DD-RSH-CAM predicts that a Ce_Si center in zinc blende GeSi (F-43m, cubic) has a shortest Ce–Ge bond length, q = +1 of 2.77 Å, an off-center distance of the Ce dopant, charge state +1 of 1.18 Å, a shortest Ce–Ge bond length, q = -1 of 2.79 Å and an off-center distance of the Ce dopant, charge state -1 of 1.16 Å.